Simulation summary

(001) Ag2HgGeS4 surface (space group I-42m)
functional: r²SCAN
remark: may be polar
specific surface energy: 0.91 J/m2

Mg6ZnBe5Si6O24 (space group P1)
functional: HSE
calculated minimum direct band gap: 6.58 eV

AgAsS (space group Pnma)
functional: HSE
calculated band-gap energy: 0.61 eV

hexagonal Ni3Sn
functional: OFR2
formation energy from the elements: -0.16 eV/atom
lab value: formation enthalpy = -99.6 kJ/mol (LT, 298 K, nominal composition Ni0.74Sn0.26, tin solution calorimetry)

Nb4MoGaAl2 (space group I4/mcm)
functional: isotropic Eliashberg theory in PBEsol
isotropic Migdal–Eliashberg critical temperature: 6.1 K

TiV2O6 (space group C2/m)
functional: derived from displacements and Berry phases for the dielectric response (r²SCAN+U)
average frequency ω_avg of the polar lattice vibrations: 199 cm⁻¹

Te3S (space group P3_121), temperature: 300, carriers: electrons, doping: 19
functional: strained cells' stresses (r²SCAN+rVV10)
P-wave modulus M as provided to AMSET: 40 GPa

(001) Y2TaIr2PtSb3 surface (space group I-4m2)
functional: r²SCAN
specific surface energy: 1.19 J/m2

TlGaAlI3 (space group P2_1/m)
functional: r²SCAN+rVV10
calculated band-gap energy: 1.16 eV

Hg2Se (space group Cmcm), (101) surface
functional: r²SCAN+D4
specific surface energy: 0.35 J/m2

(310) A15 Mo3Ge surface
functional: GGA-PBEsol
specific surface energy: 2.81 J/m2

NiCr2O7 (space group Cmcm)
functional: r²SCAN+U
formation energy from the elements: -1.54 eV/atom